Calculated properties

With r2SCAN+rVV10, we obtain for tetragonal PbSn3 [P-4m2, tetragonal] a G-modulus of 20 GPa and an elastic modulus of 52 GPa.

With r2SCAN, we obtain for MnAl3 [Cmcm] a V/N of 15 A^3/atom.

With HSE06, we obtain for rhombohedral AuSiP [R3m, rhombohedral] a calculated smallest valence-to-conduction band separation at the same k-point of 1.59 eV and a calculated band-gap energy (incl. SOC) of 1.27 eV.

With r2SCAN, we obtain for rhombohedral Mg8FeIr7F48 [R-3, rhombohedral] (remark: the magnetic order is undecided) a total magnetic moment per atom of 0.0 Bohr magnetons per atom.

With r2SCAN+U+rVV10, we obtain for triclinic LaNi2AsO6 [P1, triclinic] a calculated smallest valence-to-conduction band separation at the same k-point of 2.77 eV.

With r2SCAN, we obtain for orthorhombic LaCu3Al2 [Cmmm, orthorhombic] a total magnetic moment per atom of 0.0 Bohr magnetons per atom.

With r2SCAN, we obtain for hexagonal HfZr3(11-22) [P63/mmc, hexagonal] a surface energy σ of 2.0 J/m^2.

Calculations on CoRh2Pb3 [Pmma] with r2SCAN yield a V/N of 20 A^3/atom.

With HSE06, we obtain for monoclinic silver plumbite (Ag2PbO2) [C2/c, monoclinic] a calculated smallest valence-to-conduction band separation at the same k-point of 2.83 eV, a calculated band-gap energy (incl. SOC) of 2.39 eV, a density of 8.22 g cm⁻³ and an E_compound − E_competing phases of -16 meV atom⁻¹.

Calculations on rutile germanium(IV) oxide [P42/mnm, tetragonal] with r2SCAN+rVV10 yield a total magnetic moment per atom of 0.0 Bohr magnetons per atom.

With r2SCAN, we obtain for La2(CN2)3 [C2/m] a V/N of 15 A^3/atom.

Calculations on rhombohedral ScU4N5 [R-3m, rhombohedral] with r2SCAN yield a G-modulus of 101 GPa and an elastic modulus of 258 GPa.

Calculations on the (10-13) surface of Pt2B [P63/mmc] with r2SCAN yield a surface energy σ of 1.3 J/m^2.

With r2SCAN, we obtain for orthorhombic Rh6CuGa5 [Cmmm, orthorhombic] a density of 10.68 g cm⁻³, an E_compound − E_competing phases of -14 meV atom⁻¹, an E_coh of 4.90 eV per atom and a density of states at the Fermi energy of 0.24 per eV per atom.

Calculations on hexagonal Na2CdSn(0001) [P63/mmc, hexagonal] with RPBE yield a RPBE molecular adsorption energy of N2 of -0.09 eV.

Calculations on the (20-1) surface of Bi5Cu4S10 [C2/m] with r2SCAN+rVV10 yield a surface energy σ of 0.4 J/m^2.